Calculated properties

removal of one iodine atom from an isolated GeBrI2 molecule to leave GeBrI by PBE0-D3(BJ)//ωB97X-D3(BJ) (remark: not checked against measurements) => BDE(0 K) 1.13 eV
lone molybdenum adatom on suspended monolayer 1H-WSe2 with one oxygen dopant replacing an Se atom of the upper face by HSE06+rVV10 on r2SCAN+rVV10 geometries (remark: the same calculation in r2SCAN+rVV10 missed its lab check) => energy at the penetration transition state, referenced to the free atom 0.17 eV, saddle-point energy for permeation through the sheet, relative to an adatom on the pristine sheet 0.92 eV
amorphous Al2O3 with 7.2 OH per nm², dicarbonyl(methylcyclopentadienyl)(nitrosyl)molybdenum adsorbed on a full inhibitor layer of acetylacetone (enol) (bound by Hacac + OH* → C5H7O2* + H2O; 3.6 per nm²), 1.11 nm² cell, gas at 10 Pa by transition-state theory on r2SCAN+rVV10 (remark: not checked against measurements; one patch of a glass that a learned potential made; the slab has a lower form; with estimated vibrations) => log10 of the equilibrium fractional coverage by the intact molecule at 250 °C, ignoring reactions -8.7
gas-phase dissociative ionization e⁻ + Ti(NEtMe) → Ti + NEtMe⁺ (rearranged) + 2 e⁻ by r2SCAN-D4//ωB97X-D3(BJ) (remark: not checked against measurements; a ground state's spin is unsure) => thermochemical threshold E_th(0 K) 8.82 eV